First-principles data

Ba2ScBiO6 (barium scandium bismuth oxide) in R-3 ((0001) in-plane biaxial strain of +1%) was studied in HSE06 hybrid DFT, where its calculated E_gap equals 3.54 eV.